DFT (r2SCAN) gives YMg₄Ga₂ (space group P4₂/mnm) a formation energy of -0.28 eV/atom.
r2SCAN+rVV10 gives ScGeO (space group P4/nmm) a formation energy of -2.30 eV/atom.